Computed values

H2PO4⁻-promoted hydrolytic scission of the Si–N bond of the Si3N4 model cluster Si(NHSiH3)2(OH)-NHSiH3 in water, 3 further explicit waters, etchant at 1 mol/L, associative path | ωB97M-V/SMD//B3LYP-D4 (remark: this method missed its lab check) | electronic energy of the product complex relative to the separated reactants -64.6 kJ/mol
bare amorphous Al2O3, reaction MoCl5 → MoCl4* + Cl*, 1.11 nm² cell, gas at 10 Pa | transition-state theory on optB88-vdW//r2SCAN+rVV10 (remark: r2SCAN+rVV10 missed its lab check on sticking probabilities; an upper limit; no saddle was found; one patch of a glass that a learned potential made; the adsorbed molecule has a nearly broken bond) | log10 of the net rate per site in s⁻¹, ignoring competing reactions (150 °C) 4.2 | log10 of the net rate per site in s⁻¹, ignoring competing reactions (250 °C) 4.1 | log10 of the net rate per site in s⁻¹, ignoring competing reactions (350 °C) 4.1 | log10 of the net rate per site in s⁻¹, ignoring competing reactions (450 °C) 4.1
isolated neutral N–Sb atom pair, lowest electronic state found, classical scattering by the repulsive part of the potential, N striking Sb at rest, by laboratory energy | scalar-relativistic r2SCAN (remark: not checked against measurements) | nuclear stopping cross section (at 112 eV) 62.8 eV Å² | nuclear stopping cross section (at 335 eV) 108 eV Å² | nuclear stopping cross section (at 1115 eV) 174 eV Å² | nuclear stopping cross section (at 3345 eV) 232 eV Å²
otherwise H-covered 4H-SiC(0001) with bilayer steps, reaction H2O(g) → OH* + H* (dissociative adsorption; OH goes to the Si atom and H to the C atom) at an atom of a step's edge and a top atom bonded to it (bare C and bare Si), 2.62 nm² cell | transition-state theory on r2SCAN+rVV10 (remark: this method missed its lab check on barriers) | log10 of the rate constant of crossing the barrier in s⁻¹ (from the adsorbed state, 1100 °C) 12.0 | log10 of the rate constant of crossing the barrier in s⁻¹ (from the adsorbed state, 1350 °C) 12.1 | log10 of the rate constant of crossing the barrier in s⁻¹ (from the adsorbed state, 1600 °C) 12.2
the gas-phase ion-pair formation e⁻ + PH(iPr) → PH⁻ + iPr⁺ + e⁻ | CCSD(T)//ωB97X-D3(BJ) (remark: not checked against measurements) | thermochemical threshold energy at 0 K 9.09 eV
iridium adatom on the Si termination of MnP-type IrSi(011), ideal cut, lowest-energy termination | DFT (r2SCAN) (remark: this method missed its lab check on pure metals' adatoms; the perfect crystal would probably distort at 0 K; uses lower magnetic states in which it wasn't relaxed; the crystal distorts easily, so it may depend on the cell) | migration barrier (across [100]) 1.42 eV
conversion of adsorbed Ti(CH3)Cl3 and adsorbed hydrogen into adsorbed TiCl3 and adsorbed CH4 on N/Ti-terminated TiN(100) | harmonic transition-state theory on r2SCAN+rVV10//rev-vdW-DF2 (remark: the same calculation in rev-vdW-DF2 missed its lab check on barriers) | log10 of the forward rate constant in s⁻¹ (200 °C, per site at unit coverages) 6.2 | log10 of the forward rate constant in s⁻¹ (300 °C, per site at unit coverages) 7.4 | log10 of the forward rate constant in s⁻¹ (400 °C, per site at unit coverages) 8.2 | log10 of the backward rate constant in s⁻¹ (300 °C, per site at unit coverages) 6.9
Hf5Sn4 intermetallic (space group P63/mcm), r2SCAN structure | HSE06 + Boltzmann transport with a constant mean free path (remark: the same calculation in r2SCAN missed its lab check; so anisotropic that a polycrystal's value can lie far from the mean) | apparent carrier density from the size of the mean Hall coefficient at 295 K 1.95 ×10²² cm⁻³ | Hall mobility at 295 K per nm of mean free path 1.42 cm²/(V s)